DFT results

monoclinic ordered Bi2Te0.5Se2.5 (Cm) | HSE06+D3(BJ) (remark: doubtful: it includes the strain energy of another functional's geometry) | energy of mixing ΔE_mix (reference states: Bi2Te3 and Bi2Se3, both in space group R3m): 0.976 meV atom⁻¹